α-quartz-type GaAsO4 (space group P3121), (01-12) surface by band alignment in G0W0 (on r2SCAN's bands) => ionization energy (G0W0) 11.37 eV, E_vac − E_CBM (G0W0, most stable face) 4.73 eV
YBiO3 (space group Pnma) by DFT-r2SCAN => K0 123 GPa
MgPt4Ga (space group I4/mmm), (118) face by DFT-r2SCAN => surface energy per unit area 1.4 J m⁻²
Zr6O (space group P-31m) by DFT-r2SCAN => G-modulus 55 GPa, E-modulus 142 GPa
Mn3GeC (space group Pm-3m) by DFT-r2SCAN => G-modulus 62 GPa, E-modulus 154 GPa
NiIrGe2 (space group C2/m) by DFT-r2SCAN => density 11.18 g cm⁻³, energy relative to the most stable decomposition products 94 meV per atom, cohesive energy 5.15 eV atom⁻¹, density of states at the Fermi level 0.39 per eV per atom
CsPt3IrTe2S6 (space group P-3m1) by r2SCAN+rVV10 => magnetic moment per atom 0.0 Bohr magnetons per atom
Lu2Mg7 (space group R3m), (10-10) face by DFT-r2SCAN => surface energy per unit area 0.9 J m⁻²